an O vacancy with added 2 Cl near the interface of amorphous SiO2 on amorphous InGaZnO4, 0.8 Å into the amorphous InGaZnO4 from interface 1; r2SCAN (remark: one site in one model; includes a wider rearrangement of the stack; its depth differs with its charge; the same calculation in HSE06 missed its lab check); transition level above valence band of amorphous InGaZnO4 (+2/0) 0.24 eV
interstitial O near the interface of amorphous Al2O3 on amorphous InGaZnO4, 0.8 Å into the amorphous InGaZnO4 from interface 1, bonded to 1 O at charge +2, bonded to 1 Al + 1 Ga + 1 Zn at charge -2; TASK (remark: one site in one model; a metastable level in HSE06; the glass itself may hold the carrier; includes a wider rearrangement of the stack; the defect moves or rebonds away from this site; not converged with the cell's size; the same calculation in HSE06 missed its lab check); transition level above valence band of amorphous InGaZnO4 (0/-1) 0.17 eV; transition level above valence band of amorphous InGaZnO4 (-1/-2) 0.08 eV
oxygen vacancy near the a-HfO2/a-InGaZnO4 interface, site in the amorphous InGaZnO4 film, 2.7 Å off interface 1, bonds to 1 gallium, 1 indium and 1 zinc; HISS (remark: one site in one model; a metastable level in HSE06; the glass itself may hold the carrier; the same calculation in HSE06 missed its lab check); transition level above valence band of amorphous InGaZnO4 (+1/0) 3.13 eV